Calculated properties

tetragonal Y$_{4}$RuNi$_{3}$ (P4/mmm, no. 123), (110) face, 4.7 Å film by DFT-r2SCAN => mean nearest-neighbour distance 2.624 angstrom, slab thickness between the outermost nuclei 2.597 angstrom, shortest interatomic contact 2.597 angstrom
rhombohedral Ti$_{2}$V$_{2}$CN$_{3}$ (R$\bar{3}$m, no. 166), (11$\bar{2}$0) face, 7.4 Å film by DFT-r2SCAN => mean nearest-neighbour distance 1.962 angstrom, slab thickness between the outermost nuclei 6.095 angstrom, shortest interatomic contact 1.844 angstrom
Ba2MgAs2 (Cmc21), (100) surface, 4.5 Å film by DFT-HSE06 => mean nearest-neighbour distance 2.798 angstrom, slab thickness between the outermost nuclei 6.607 angstrom, shortest interatomic contact 2.573 angstrom
rhombohedral Sc$_{4}$Pd$_{2}$NiZn (R$\bar{3}$m, no. 166), (11$\bar{2}$0) face, 4.6 Å film by DFT-r2SCAN => mean nearest-neighbour distance 2.579 angstrom, slab thickness between the outermost nuclei 2.475 angstrom, shortest interatomic contact 2.528 angstrom
tetragonal CsCdAs (P4/nmm, no. 129), (100) face, 11.5 Å film by DFT-HSE06 => mean nearest-neighbour distance 3.028 angstrom, slab thickness between the outermost nuclei 9.941 angstrom, shortest interatomic contact 2.631 angstrom
trigonal Ni$_{2}$AgIn$_{2}$ (P3m1, no. 156), (11$\bar{2}$0) face, 4.3 Å film by DFT-r2SCAN => mean nearest-neighbour distance 2.526 angstrom, slab thickness between the outermost nuclei 2.894 angstrom, shortest interatomic contact 2.434 angstrom
cubic RuSn (Pm$\bar{3}$m, no. 221), (110) face, 18.1 Å film by DFT-r2SCAN => mean nearest-neighbour distance 2.718 angstrom, slab thickness between the outermost nuclei 16.20 angstrom, shortest interatomic contact 2.635 angstrom
orthorhombic WRh$_{5}$ (Amm2, no. 38), (010) face, 8.2 Å film by DFT-r2SCAN => mean nearest-neighbour distance 2.582 angstrom, slab thickness between the outermost nuclei 6.789 angstrom, shortest interatomic contact 2.512 angstrom
CuIrS2 (P2/m), (100) surface, 5.9 Å film by DFT-HSE06 => mean nearest-neighbour distance 2.362 angstrom, slab thickness between the outermost nuclei 5.052 angstrom, shortest interatomic contact 2.321 angstrom
YScAuAg (P4mm), (110) surface, 4.9 Å film by DFT-r2SCAN => mean nearest-neighbour distance 2.788 angstrom, slab thickness between the outermost nuclei 2.639 angstrom, shortest interatomic contact 2.723 angstrom
cubic ordered Mg$_{0.5}$Zn$_{0.5}$Ag (Fm$\bar{3}$m, no. 225), (110) face, 11.3 Å film by DFT-r2SCAN => mean nearest-neighbour distance 2.757 angstrom, slab thickness between the outermost nuclei 9.383 angstrom, shortest interatomic contact 2.735 angstrom
orthorhombic In$_{2}$VO$_{5}$ (Cmcm, no. 63), (001) face, 15.4 Å film by DFT-r2SCAN => mean nearest-neighbour distance 1.934 angstrom, slab thickness between the outermost nuclei 13.68 angstrom, shortest interatomic contact 1.672 angstrom
monoclinic ordered W$_{0.6}$Mo$_{0.4}$S$_{2}$ (Cm, no. 8), two-dimensional (2D) nanosheet, 2 layers by r2SCAN+D3(BJ) => mean nearest-neighbour distance 2.401 angstrom, vertical distance between the top and bottom atoms 9.315 angstrom, average spacing between neighboring layers 6.196 angstrom
tetragonal Zr$_{4}$NbGa$_{3}$ (I4/mcm, no. 140), (101) face, 11.7 Å film by DFT-r2SCAN => mean nearest-neighbour distance 2.754 angstrom, slab thickness between the outermost nuclei 10.59 angstrom, shortest interatomic contact 2.529 angstrom
tetragonal ordered TaW$_{0.2}$Mo$_{0.8}$ (P4/mmm, no. 123), (110) face, 6.8 Å film by DFT-r2SCAN => mean nearest-neighbour distance 2.750 angstrom, slab thickness between the outermost nuclei 4.515 angstrom, shortest interatomic contact 2.733 angstrom
cesium cerium iodide (Cs2CeI6) (Fm-3m), (111) facet, slab thickness = 20.3 Å by DFT-PBEsol => mean nearest-neighbour distance 3.225 angstrom, slab thickness between the outermost nuclei 17.01 angstrom, shortest interatomic contact 2.978 angstrom
tetragonal Pt$_{3}$Pd$_{2}$ (I4/mmm, no. 139), (110) face, 5.8 Å film by DFT-r2SCAN => mean nearest-neighbour distance 2.716 angstrom, slab thickness between the outermost nuclei 4.038 angstrom, shortest interatomic contact 2.689 angstrom
Sr4RhAg, (010) film, about 14 Å thick (on the ordered crystal's own axes), with Ba for the outermost Sr by DFT-PBEsol => mean nearest-neighbour distance 3.115 angstrom, vertical distance between the top and bottom atoms 12.24 angstrom, distance from a substituent to the closest unsubstituted atom of the slab 3.119 angstrom
tetragonal CeRh$_{2}$Sn$_{2}$ (P4/nmm, no. 129), (100) face, 4.4 Å film by DFT-PBEsol => mean nearest-neighbour distance 2.717 angstrom, slab thickness between the outermost nuclei 3.323 angstrom, shortest interatomic contact 2.695 angstrom
ordered Hf$_{0.5}$Ti$_{0.5}$Ni, (11$\bar{2}$0)-cut slab, about 8 Å thick (on the ordered crystal's own axes), with Pd for the outermost Ni by DFT-PBEsol => mean nearest-neighbour distance 2.518 angstrom, vertical distance between the top and bottom atoms 6.411 angstrom, distance from a substituent to the closest unsubstituted atom of the slab 2.562 angstrom
orthorhombic Mg$_{5}$Au$_{6}$Ga (Immm, no. 71), (001) face, 13.9 Å film by DFT-r2SCAN => mean nearest-neighbour distance 2.770 angstrom, slab thickness between the outermost nuclei 11.77 angstrom, shortest interatomic contact 2.727 angstrom
orthorhombic In$_{2}$SnMoO$_{8}$ (Cmmm, no. 65), (010) face, 10.4 Å film by DFT-r2SCAN => mean nearest-neighbour distance 1.971 angstrom, slab thickness between the outermost nuclei 9.449 angstrom, shortest interatomic contact 1.774 angstrom
tetragonal ordered Mg$_{0.8}$Zn$_{0.2}$Ag (P4/mmm, no. 123), (110) face, 6.9 Å film by DFT-r2SCAN => mean nearest-neighbour distance 2.789 angstrom, slab thickness between the outermost nuclei 4.882 angstrom, shortest interatomic contact 2.735 angstrom
orthorhombic TaRhGe (Pnma, no. 62), (010) face, 3.8 Å film by DFT-r2SCAN => mean nearest-neighbour distance 2.522 angstrom, slab thickness between the outermost nuclei 2.855 angstrom, shortest interatomic contact 2.507 angstrom
V4Ru4Ni5 (I4/m), (100) surface, 9.2 Å film by DFT-r2SCAN => mean nearest-neighbour distance 2.367 angstrom, slab thickness between the outermost nuclei 8.287 angstrom, shortest interatomic contact 2.202 angstrom
monoclinic KFeAgF$_{6}$ (C2, no. 5), (100) face, 5.9 Å film by DFT-HSE06 => mean nearest-neighbour distance 1.974 angstrom, slab thickness between the outermost nuclei 4.914 angstrom, shortest interatomic contact 1.810 angstrom
cubic SrTl$_{3}$ (Pm$\bar{3}$m, no. 221), (111) face, 8.4 Å film by DFT-r2SCAN => mean nearest-neighbour distance 3.401 angstrom, slab thickness between the outermost nuclei 5.784 angstrom, shortest interatomic contact 3.333 angstrom
MnFe2F8 (I-42m), (101) surface, 4.3 Å film by DFT-r2SCAN (remark: not the ground state) => mean nearest-neighbour distance 1.858 angstrom, slab thickness between the outermost nuclei 4.781 angstrom, shortest interatomic contact 1.758 angstrom
tetragonal Hg$_{2}$ZnTe$_{3}$ (I$\bar{4}$m2, no. 119), (100) face, 6.7 Å film by DFT-HSE06 => mean nearest-neighbour distance 2.715 angstrom, slab thickness between the outermost nuclei 4.994 angstrom, shortest interatomic contact 2.617 angstrom
Y$_{2}$C, (001)-cut slab, about 8 Å thick, with Lu for the outermost Y by DFT-PBEsol => mean nearest-neighbour distance 2.357 angstrom, vertical distance between the top and bottom atoms 5.025 angstrom, distance from a substituent to the closest unsubstituted atom of the slab 2.325 angstrom
Ti$_{3}$Mo$_{2}$Zn, (101)-cut slab, about 9 Å thick ({310} on the underlying cubic axes), with Nb for the outermost Ti by DFT-PBEsol => mean nearest-neighbour distance 2.584 angstrom, vertical distance between the top and bottom atoms 7.543 angstrom, distance from a substituent to the closest unsubstituted atom of the slab 2.480 angstrom
orthorhombic Ba$_{3}$Al$_{4}$ (Immm, no. 71), (010) face, 12.7 Å film by DFT-PBEsol => mean nearest-neighbour distance 2.961 angstrom, slab thickness between the outermost nuclei 9.913 angstrom, shortest interatomic contact 2.571 angstrom